Simulation summary

RhB in P6₃/mmc, no. 194 by r2SCAN + SOC + Boltzmann transport (remark: the same calculation in r2SCAN missed its lab check) => phonon-limited resistivity at 673 K (along a) 22.7 μΩ cm, phonon-limited resistivity at 673 K (along c) 14.7 μΩ cm, phonon-limited resistivity at 673 K (averaged over directions) 19.2 μΩ cm